Crystal  Case  Method  Remark  Shortest bond length Mo-Mo [Å]  Longest bond length Mo-Mo [Å]  Bond length Mo-Cl (to the adsorbate) [Å]
bare Mo(110)  surface Mo atom (bonded to 10 Mo, and to Cl of the adsorbate; 0.1 Å above the adsorbate-free surface's top heavy atom; one of 8 alike) beside the adsorbed product of the step TiCl2* → TiCl* + Cl* (earlier: TiCl4 dissociates at its bond to Cl, then the fragment gives Cl to the face), coverage 0.89 per nm²  r²SCAN+rVV10  the product may have lower forms  2.61  3.18  2.50